Simulation summary

compound & space group & case & functional & remark & result \\
\hline
alpha-Al$_2$O$_3$ & #167 & C$_{\mathrm{i}}$, μ$_{tot}$(q = -1) = 1 μB, μ$_{tot}$(q = -2) = 0 μB & DD-r²SCAN & such values missed their lab check & E$_{em}$ for electron capture at q = -1 (vertical, if radiative) 1.29 eV; vertical absorption energy for exciting an electron from the defect at charge -2 to the conduction band 5.33 eV; vertical optical emission energy, defect to valence band, charge -2 before capture 4.82 eV; vertical optical transition energy for hole ionization at q = -1 8.86 eV \\
gas-phase dissociative ionization e⁻ + CoMe(CO)2 → Co(CO)2⁺ + CH3 + 2 e⁻ & - & - & CCSD(T)//ωB97X-D3(BJ) & not checked against measurements & thermodynamic threshold energy at 0 K 8.90 eV \\
aqueous [CrF5(OH)] & - & octahedral, singlet & B3LYP-D4/C-PCM with no outer waters & - & bond distance d(O–H) for the H with the most positive atomic charge 0.991 Å; ZPE 64.4 kJ mol⁻¹; CN(Cr) 6 \\
step H$_2$O* + Cl* → HCl* + OH* on the Ni-terminated δ-Ni$_2$Si(100) surface (axis setting b < a < c) & - & - & rev-vdW-DF2 & not checked against measurements & energy of reaction with all species adsorbed separately 0.80 eV \\
Nb7 P4 & #12 & - & rev-vdW-DF2 & not checked against measurements & enthalpy of formation (from solid Nb and black phosphorus) -0.90 eV per atom \\
non-crystalline Si$_3$N$_4$ with 4.3 surface NH$_2$ and 4.3 surface NH per square nanometer & - & reaction [C5HF6O2]* + MoCl5 → Cl* + [C5HF6O2]MoCl4 at a full inhibitor layer of hexafluoroacetylacetone (enol) (bound by Hhfac + NH2* → C5HO2F6* + NH3; 1.7 per nm²), surface cell area 1.16 nm², p = 10 Pa & transition-state theory on r²SCAN+rVV10 & not checked against measurements; a higher saddle may lie on the way; its edge-sharing tetrahedra may be unusually reactive; one patch of a glass that a learned potential made; the slab has a lower form; with estimated vibrations & log10 of the site-normalised net rate (s⁻¹) at 250 °C, parallel reactions not considered -18.7; log10 of the site-normalised net rate (s⁻¹) at 400 °C, parallel reactions not considered -14.8; log10 of the site-normalised net rate (s⁻¹) at 550 °C, parallel reactions not considered -12.3 \\
4H-SiC & - & F$_{\mathrm{C}}$, most stable configuration of each charge state & r²SCAN & not checked against measurements & algebraically smallest eigenvalue of P$_{ij}$, the elastic dipole tensor, in the +3 charge state with E$_F$ at the valence-band edge (positive if the crystal expands) -1.4 eV; intermediate principal value of the force dipole tensor (elastic dipole, positive for dilation of the crystal) in the +3 charge state, E$_F$ at the valence band top 10.6 eV; maximum principal elastic dipole, charge +3, E$_F$ − E$_{VBM}$ = 0 (positive for expansion) 12.7 eV \\
bare anatase TiO2(101) & - & ordered monolayer of the sulfonic acid C8H18O3S (R-SO3H → RSO3* + H*, R = octyl, H* on a surface anion), 5.17 molecules per nm², 2 per cell & rev-vdW-DF2 & this kind of calculation missed its lab check; such tilts were far too large & mean chain tilt from the substrate normal 22 ° \\